First-principles data

Task: estimate the hybrid DFT (HSE06) result for the (Fᵢ + Ti_Hf) complex in monoclinic hafnium oxide (P2₁/c) (charge -2, spin 1/2, about C1 symmetry, nucleus: Ti with 7 O at 1.97 to 2.39 Å, part of the defect and with the most spin).
Answer: Voronoi atomic spin population ρ 0.904 electrons, local s-channel spin population (PAW-sphere projection) 0.006 electrons, p-orbital spin population in the atom's PAW sphere 0.007 electrons and d-projected spin magnetization within the atom's PAW sphere 0.864 electrons